{"formula": "substitutional defect Ge_W in an unsupported 2H-WSe₂ sheet one monolayer thick", "xc": "r2SCAN+rVV10", "remark": "not checked against measurements", "formation energy when neutral (from diamond-structure Ge and bcc W) [eV]": 4.25}
{"formula": "Pb_Sn in free-standing monolayer 1T-SnS₂", "xc": "r2SCAN+rVV10", "remark": "a lower bound, as the guest's own compounds aren't counted; not checked against measurements", "defect formation energy in the neutral charge state, Sn-rich limit, bulk fcc Pb as the Pb reservoir [eV]": 1.41, "defect formation energy in the neutral charge state, S-rich limit, bulk fcc Pb as the Pb reservoir [eV]": 0.03}